Simulation summary

Compound  Symmetry  System  Functional  Result
Sn₂MnO₆  Pbcn, #60  -  r2SCAN+U+rVV10  mass density 6.62 g/cm³; energy relative to competing phases 41 meV atom⁻¹
PdTe₅  P2/m, #10  -  r²SCAN  mass density 6.97 g/cm³; energy relative to competing phases 33 meV atom⁻¹; E_coh per atom 2.71 eV per atom; DOS at the Fermi level 0.38 per eV per atom
Ni₂BiPbO₆  R3, #146  -  r2SCAN+U  mass density 8.68 g/cm³; energy relative to competing phases 36 meV atom⁻¹; DOS at the Fermi level 0.20 per eV per atom
MoTi₁₅S₃₂  R3̄m, #166  -  r2SCANh  mass density 3.23 g/cm³; energy relative to competing phases 45 meV atom⁻¹
AlIn₈Sc₇Se₁₆  C2/m, #12  -  HSEsol  mass density 5.35 g/cm³; energy relative to competing phases 64 meV atom⁻¹
Sr₃MgZr₄As₈O₃₂  Cm, #8  -  r2SCANh  mass density 4.21 g/cm³; energy relative to competing phases 39 meV atom⁻¹
TeSe₄  Cc, #9  -  r2SCAN+rVV10  mass density 4.56 g/cm³; energy relative to competing phases 116 meV atom⁻¹; E_coh per atom 2.54 eV per atom
Tl2Pt2O7  Fd-3m  no spin  r²SCAN  mass density 11.44 g/cm³; E_coh per atom 4.07 eV per atom